DFT results

## Zr₂Ti₂CrN₅ (space group R3m)
r²SCAN+rVV10 results
DOS within ~0.4 eV of EF: 0.331 states/eV per atom
spin polarization around the Fermi energy: -7.28 %
max. atomic spin moment ms: 2.414 μB

## Au₇Ag₂ (space group P3̄1m), Cd_Au (next to 6 Ag and 6 Au), 1 of 21 replaced
HSE12 results
remark: doubtful
DOS within ~0.4 eV of EF: 0.242 states/eV per atom

## SnGe₅ (space group P2₁/m), Ga_Sn, 1 of 8 replaced
LDA results
DOS within ~0.4 eV of EF: 0.115 states/eV per atom

## Cu₂GeS₃ (space group Imm2), P_S (next to 3 Cu and 1 Ge), 1 of 15 replaced
HSE06 results
DOS within ~0.4 eV of EF: 0.104 states/eV per atom

## TaMnPt₂ (space group P4/mmm)
TM results
remark: doubtful: the average over energy may be far from the value at the Fermi level itself, and can even change the other way
DOS within ~0.4 eV of EF: 0.428 states/eV per atom
spin polarization around the Fermi energy: -52.33 %

## Sb₂AsS₂ (space group C2/m), Nb_Sb (3-fold site), 1 of 12 replaced
rVV10 results
DOS within ~0.4 eV of EF: 0.228 states/eV per atom

## CrPd₃Au₂ (space group P2/m), Ag_Pd (next to 6 Au, 2 Cr and 4 Pd), 1 of 12 replaced
HSE06 results
DOS within ~0.4 eV of EF: 0.318 states/eV per atom
net spin magnetisation per cell: 0.000 μB
max. atomic spin moment ms: 3.873 μB

## NbRhAu (space group I4mm), V_Nb×, 27-atom supercell
PBEsol results
DOS within ~0.4 eV of EF: 0.547 states/eV per atom

## PtPbAsO6 (space group P312), neutral O vacancy, 27-atom cell
PBEsol results
DOS within ~0.4 eV of EF: 0.291 states/eV per atom

## Ti₂PdAl₈ (space group P4/mmm)
r²SCAN+SOC results
DOS within ~0.4 eV of EF: 0.451 states/eV per atom

## U₄Ir₄GaSn (space group P4/m)
HSE06 results
DOS within ~0.4 eV of EF: 0.560 states/eV per atom
spin polarization around the Fermi energy: 23.12 %
max. atomic spin moment ms: 1.840 μB

## Mg₂Pd₆B (space group Fm3̄m)
PBEsol results
DOS within ~0.4 eV of EF: 0.488 states/eV per atom

## LaRu2Zn2C (space group P4/mmm), B substituting for C, 1 in 4
r2SCAN results
DOS within ~0.4 eV of EF: 0.470 states/eV per atom

## Fe₂Al₃Si (space group Fd3̄m), Tl_Al, 1 of 12 replaced
HSE06 results
DOS within ~0.4 eV of EF: 0.299 states/eV per atom

## Sc₃AuIn₂ (space group P4/mmm)
HSE03 results
DOS within ~0.4 eV of EF: 0.664 states/eV per atom

## La2Pd6BSn (space group C2/m), neutral Sn interstitial, 30-atom cell
MVS results
DOS within ~0.4 eV of EF: 0.454 states/eV per atom

## PdAu₃Ag₅Sn₃ (space group P3m1)
PBEsol results
DOS within ~0.4 eV of EF: 0.339 states/eV per atom

## SrCu₂Al₃ (space group Cmcm), V_Sr×, 24-atom supercell
optB88-vdW results
DOS within ~0.4 eV of EF: 0.316 states/eV per atom

## Na2FeBr4 (space group Cmmm)
PBEsol results
DOS within ~0.4 eV of EF: 0.469 states/eV per atom
spin polarization around the Fermi energy: -99.98 %
Hill shear modulus: 10.03 GPa
isotropic Young's modulus in the Voigt–Reuss–Hill (VRH) scheme: 25.14 GPa
max. atomic spin moment ms: 3.516 μB
VRH Poisson's ratio: 0.253

## CoNi7Ge4 (space group Pm), Ag substituting for Ni (site 2 of 7), 1 in 14
HSE06 results
DOS within ~0.4 eV of EF: 0.297 states/eV per atom

## V₃InC₂ (space group P6₃/mmc), In_V× (3-fold site), 48-atom supercell
HSE06 results
DOS within ~0.4 eV of EF: 0.405 states/eV per atom

## In₅Se₈ (space group I4̄m2)
r²SCAN+SOC results
DOS within ~0.4 eV of EF: 0.538 states/eV per atom

## YPdAu₄ (space group R3m)
HSE06 results
DOS within ~0.4 eV of EF: 0.381 states/eV per atom

## Ta₃NbV₆Si₆ (space group Amm2), Sn_Ta (next to 5 Si, 2 Ta and 8 V), 1 of 6 replaced
BEEF-vdW results
DOS within ~0.4 eV of EF: 0.777 states/eV per atom